Computed values

r²SCAN+rVV10 gives a free-standing (101) film of 8 cation layers cut from tetragonal (P42/nmc) ZrO2 (indexed on a 3.6 × 3.6 × 5.2 Å cell, with 4 H2O taken up on each face per 45 Å² cell) (remark: not checked against measurements) a mean cation–OH bond distance for 3-fold coordinated OH at the surface of 2.37 Å, a ⟨q<sub>Bader</sub>⟩ of μ_3-OH at the surface of -0.72 e, a mean surface M–(μ_1-H<sub>2</sub>O) distance of 2.43 Å and an average Bader charge of surface H<sub>2</sub>O bonded to 1 cation of -0.02 e.